Simulation summary

DFT (PBE) run on δ′-NbN (P63/mmc), neutral N interstitial, 36-atom cell finished: electronic DOS in a window of about ±0.4 eV centered on the Fermi energy = 0.243 states/eV per atom
DFT (r2SCAN) run on PdNiSi2 (Pmn2_1, no. 31) finished: electronic DOS in a window of about ±0.4 eV centered on the Fermi energy = 0.270 states/eV per atom